With HSE06, we obtain for a thin (001)-oriented layer of InZn$_3$ (~8 Å thick, outermost In replaced by Pb) a work function of 4.17 eV.
Calculations on the (100) facet of caesium lead iodide (space group #63) (slab thickness = 9.4 Å) with PBEsol yield a surface energy of 0.16 J/m².